| Compound | Symmetry | Method | Mean atomic volume [Å^3/atom] |
|---|---|---|---|
| In3P2Sb | No. 8 | PBEsol | 28.3 |